According to r2SCAN+U, NiGa2O4 [Imma] has a D_calc of 6.16 g/cc and an energy above the convex hull of competing phases of 6 meV/atom. At the r2SCAN level, a (4 1 1) slab of Th3Ni3As4 [I-43d] (nonmagnetic calculation) (remark: may be polar) shows a γ_surf of 1.56 J/m2. At the r2SCAN level, a (10-14) slab of Ti2CN [R-3m] shows a r2SCAN molecular adsorption energy of H2O of -0.62 eV. According to r2SCAN+rVV10, SrSn3 [R-3m] has a modulus of rigidity (G) of 17 GPa and an elastic modulus (E) of 45 GPa. According to PBEsol, ThGe [Fm-3m] has a magnetic moment per atom of 0.00 μB per atom. According to r2SCAN, the (001) surface of CaScO2Cl [C2/m] has an ionization energy of 6.76 eV. At the the study of adsorption in HSE06 (starting from r2SCAN's structures) level, a (1 1 0) slab of Zr4Rh2N [Fd-3m] shows a hydrogen adsorption energy calculated with the HSE06 hybrid functional of -1.125 eV. At the HSE06 level, RaGe4O9 [P321] shows a computed direct band gap of 5.00 eV and a computed band gap including spin-orbit coupling of 5.00 eV.